α-tungsten diphosphide(100) surface, 7.4 Å slab by DFT (PBEsol) -> DOS within ~0.2 eV of E<sub>F</sub> 0.476 states/eV per atom
TiTaSi<sub>4</sub>(010) surface in Amm2, 3.5 Å slab by DFT (PBEsol) -> DOS within ~0.2 eV of E<sub>F</sub> 0.973 states/eV per atom
HfTaNbC<sub>3</sub>(11-20) surface in P3m1, 4.8 Å slab by DFT (PBEsol) -> DOS within ~0.2 eV of E<sub>F</sub> 0.601 states/eV per atom
Ta<sub>2</sub>CuAl in Pmmm by DFT (PBE) -> DOS within ~0.2 eV of E<sub>F</sub> 0.518 states/eV per atom, avg. Fermi velocity v<sub>F</sub> 3.907 10⁵ m/s, modulus of rigidity (Hill average) 68.30 GPa, aggregate Young's modulus Y (VRH) 180.6 GPa, Hill-averaged Poisson ratio 0.322, longitudinal wave velocity of the polycrystalline aggregate 4.697 km/s
ZrSi, (010) film, about 8 Å thick by rSCAN -> DOS within ~0.2 eV of E<sub>F</sub> 0.427 states/eV per atom
TaMoC<sub>2</sub>(11-20) surface in P-6m2, 8.9 Å slab by r2SCAN meta-GGA -> DOS within ~0.2 eV of E<sub>F</sub> 0.485 states/eV per atom
NiAs-type palladium antimonide(11-20) surface, 6.1 Å slab by DFT (PBEsol) (remark: doubtful) -> DOS within ~0.2 eV of E<sub>F</sub> 0.682 states/eV per atom
PdNiSi<sub>2</sub>(100) surface in Pmn2<sub>1</sub>, 8.5 Å slab by r2SCAN+rVV10 -> DOS within ~0.2 eV of E<sub>F</sub> 0.376 states/eV per atom
MgCuAl<sub>2</sub>, (001)-cut slab, thickness ≈ 14 Å, Cd substituted for the outermost Al by DFT (PBEsol) -> DOS within ~0.2 eV of E<sub>F</sub> 0.401 states/eV per atom
CuSnAs2 in I-42d, (110) surface, 8.2 Å film by DFT (PBE) -> DOS within ~0.2 eV of E<sub>F</sub> 0.451 states/eV per atom
orthorhombic iron tetraboride(010) surface, 5.3 Å slab by DFT-LDA -> DOS within ~0.2 eV of E<sub>F</sub> 0.497 states/eV per atom, electron spin polarization in an energy window around E<sub>F</sub> -11.91 %, maximum local spin moment 0.188 μ_B
Ir2P in Fm-3m, (111) surface, 6.5 Å film by DFT (PBE) -> DOS within ~0.2 eV of E<sub>F</sub> 0.532 states/eV per atom
B2 ScAl in Pm-3m, (110) surface, 7.1 Å film by DFT (PBEsol) -> DOS within ~0.2 eV of E<sub>F</sub> 1.039 states/eV per atom
Ti<sub>3</sub>Pb, (0001)-cut slab, thickness ≈ 10 Å, Al substituted for the outermost Pb by WC -> DOS within ~0.2 eV of E<sub>F</sub> 1.343 states/eV per atom, electron spin polarization in an energy window around E<sub>F</sub> 14.69 %, maximum local spin moment 0.467 μ_B
CuSn<sub>3</sub>O<sub>4</sub> in I4mm by rev-vdW-DF2 -> DOS within ~0.2 eV of E<sub>F</sub> 0.292 states/eV per atom, electron spin polarization in an energy window around E<sub>F</sub> 12.00 %, maximum local spin moment 0.221 μ_B
RuCuAl<sub>4</sub>(100) surface in P4/nmm, 8.3 Å slab by r2SCAN+SOC -> DOS within ~0.2 eV of E<sub>F</sub> 0.366 states/eV per atom
ZrTiSi4 in Amm2, (010) surface, 5.4 Å film by DFT (PBEsol) -> DOS within ~0.2 eV of E<sub>F</sub> 0.802 states/eV per atom
FeCo in P-6m2, (11-20) surface, 8.5 Å film by DFT (PBEsol) (remark: doubtful) -> DOS within ~0.2 eV of E<sub>F</sub> 2.348 states/eV per atom
Hf2TiSe3Te3 in Cm, sheet, 1 layer by PBE+D3(BJ) -> DOS within ~0.2 eV of E<sub>F</sub> 0.259 states/eV per atom
ZrTi2N2O in I4mm, (110) surface, 6.6 Å film by r2SCAN meta-GGA -> DOS within ~0.2 eV of E<sub>F</sub> 0.435 states/eV per atom
gold (Au) in Fm-3m, (111) surface plane, 16.5 Å slab by DFT (PBEsol) -> DOS within ~0.2 eV of E<sub>F</sub> 0.304 states/eV per atom
NbMo2CN2 in P3m1, (11-20) surface, 5.8 Å film by r2SCAN meta-GGA -> DOS within ~0.2 eV of E<sub>F</sub> 0.579 states/eV per atom
Ge2P2Te in P-3m1, sheet, 1 layer by DFT (PBEsol) -> DOS within ~0.2 eV of E<sub>F</sub> 0.362 states/eV per atom
B2 YAu(110) surface in Pm-3m, 10.2 Å slab by DFT (PBE) -> DOS within ~0.2 eV of E<sub>F</sub> 0.797 states/eV per atom